Computed values

Cu2AgSbTe4 [C2/m, monoclinic]; r²SCAN (remark: doubtful: the cell and its end members may not have kept one structure); mixing enthalpy with respect to C2/m Ag3SbTe4 and C2/m Cu3SbTe4: 5.750 meV/atom